With r2SCAN, we obtain for trigonal HfZr₃Re₆Zn₂ (space group P3m1, no. 156) an E_f of -0.40 eV/atom. Calculations on Mo3Mn (space group Fm-3m) with r2SCAN yield an E_f of 0.13 eV/atom. With r2SCAN, we obtain for monoclinic ScMo₂N₃ (space group C2/c, no. 15) an E_f of -1.08 eV/atom. With r2SCAN+rVV10, we obtain for monoclinic Ca₂SnS₄ (space group C2/m, no. 12) an E_f of -1.37 eV/atom. With r2SCAN, we obtain for tetragonal In₂WN₄ (space group P4₁22, no. 91) (nonmagnetic calculation) an E_f of -0.09 eV/atom. With r2SCAN, we obtain for tetragonal Ca₃LaCo₄N₄ (space group P-42m, no. 111) an E_f of -0.74 eV/atom. Calculations on triclinic Sc₂SiTe₅ (space group P-1, no. 2) (nonmagnetic calculation) with r2SCAN+rVV10 yield an E_f of -0.91 eV/atom. With r2SCAN+U, we obtain for Cr2NbO6 (space group Pbcn) an E_f of -2.51 eV/atom. With r2SCAN, we obtain for triclinic CaVC (space group P-1, no. 2) an E_f of -0.24 eV/atom. Calculations on rhombohedral Cr₅C₂Se (space group R-3m, no. 166) with r2SCAN yield an E_f of 0.04 eV/atom. As measured, Bi2O3 (monoclinic, P21/c) has a formation enthalpy of -574 kJ/mol (298 K). With r2SCAN+rVV10, we obtain for ε-bismuth(III) oxide (space group Pccn, no. 56) (nonmagnetic calculation) an E_f of -1.33 eV/atom. Calculations on hexagonal ZnMoN₂ (space group P-6m2, no. 187) with r2SCAN yield an E_f of -0.35 eV/atom. As measured, Na2Se2O7 (phase not stated) has a formation enthalpy of -1327.1 kJ/mol (single crystal, 298.15 K, from reaction with lead nitrate solution, solution calorimetry). With HSE06, we obtain for monoclinic Na₂Se₂O₇ (space group C2/c, no. 15) an E_f of -1.04 eV/atom. With r2SCAN+rVV10, we obtain for monoclinic NaCd₄BiAs₄ (space group P2/m, no. 10) an E_f of -0.22 eV/atom. Calculations on Ti4VGa (space group P21/m) with r2SCAN yield an E_f of -0.21 eV/atom. Calculations on Ni3RuSb3 (space group Cc) with r2SCAN+rVV10 yield an E_f of -0.17 eV/atom. Calculations on hexagonal CoAu₂Te₅ (space group P-6m2, no. 187) with r2SCAN+rVV10 yield an E_f of 0.03 eV/atom. Calculations on triclinic KC₁₂(PF₆) (space group P-1, no. 2) with r2SCAN+rVV10 yield an E_f of -1.18 eV/atom. Calculations on orthorhombic AgAu₆Cd₂In (space group Pmmm, no. 47) (nonmagnetic calculation) with r2SCAN+rVV10 yield an E_f of -0.15 eV/atom. With r2SCAN+rVV10, we obtain for triclinic BiMoSbSe₅ (space group P-1, no. 2) an E_f of -0.47 eV/atom. Calculations on ScPdGe (space group P-62m) with r2SCAN yield an E_f of -0.97 eV/atom. Calculations on monoclinic Sb₃Te₅ (space group P2₁/m, no. 11) with r2SCAN+rVV10 yield an E_f of -0.11 eV/atom. Calculations on orthorhombic TlPd₂TiO₅ (space group Pmmm, no. 47) with r2SCAN yield an E_f of -1.50 eV/atom. With r2SCAN, we obtain for CaAgSe2 (space group P1) an E_f of -1.18 eV/atom.